Simulation summary

Compound & Case & Functional & Remark & Energy of the crystal that it was cut from relative to the bulk monoclinic (P21/c) phase [meV per cation] \\
\hline
a free-standing (001) film of 6 cation layers cut from polar orthorhombic (Pca21) ZrO2 & polar axis c, with 2 × (F⁻ added on the positive face and O replaced by F on the negative face) per 27 Å² cell, faces named by its polarization as cut & HSE06 on r2SCAN+rVV10 geometries & not checked against measurements & 62.7 \\
a free-standing (211) film of 2 cation layers cut from antipolar orthorhombic (Pbca) Hf0.5Zr0.5O2 & indexed on a 10.0 × 5.2 × 5.1 Å cell, Hf and Zr in alternate planes, bare & r2SCAN+rVV10 & not checked against measurements & 21.6 \\
a free-standing (001) film of 8 cation layers cut from tetragonal (P42/nmc) HfO2 & indexed on a 3.6 × 3.6 × 5.2 Å cell, with 2 × (O replaced by 2 F) on each face per 25 Å² cell & one-shot HSE06 on r2SCAN+rVV10 orbitals and geometries & not checked against measurements & 155.5 \\